Computed values

At the r²SCAN level, La2O2(CN2) in P-3m1 shows a B_0 of 105 GPa. At the r²SCAN level, cristobalite-type BPO4 in I-4 shows a principal EFG component V_zz at the B site of -0.074 ×10²¹ V/m², a quadrupole asymmetry parameter for boron of 0.00, a magnitude of the B quadrupole coupling constant of 0.072 MHz, a maximum boron nuclear quadrupole resonance (NQR) frequency of 0.036 MHz, a principal EFG component V_zz at the P site of -0.46 ×10²¹ V/m² and a quadrupole asymmetry parameter for phosphorus of 0.00. At the r2SCAN+rVV10 level, GaBr in C2/m shows a n(Ga 4s) per atom summed over filled states of 1.2, a centre of gravity of the occupied Ga 4s states with respect to the top of the valence band of -6.71 eV, a n(Ga 4p) per atom summed over filled states of 1.7, a n(Br 4p) per atom summed over filled states of 5.3 and a centre of gravity of the occupied Br 4p states with respect to the top of the valence band of -3.99 eV. At the r²SCAN level, rhombohedral Ba₄Rh₃NbO₁₂ in R3̄m, rhombohedral shows a volume of 13.7 A^3/atom.